Simulation summary

Within r2SCAN+rVV10//rev-vdW-DF2, the conversion of adsorbed CH3C(O)2CHC(CH3)O and adsorbed oxygen into adsorbed CH3C(O)2CHC(CH2)O and adsorbed OH on Ru(10-15) (remark: not checked against measurements) is found to have an energy change of the surface reaction, each species adsorbed on its own of -0.37 eV.
Mo–F bond scission of MoF* to Mo* + F* over Mo(110) was studied in optB88-vdW//rev-vdW-DF2 (remark: this method puts whole depositions too far uphill), where its energy change of the surface reaction, each species adsorbed on its own equals 0.13 eV.